Calculated properties

La$_{7}$Cu$_{6}$RhO$_{21}$ (space group P-1) was studied in r2SCAN meta-GGA, where its net moment equals 0.1 μB per atom.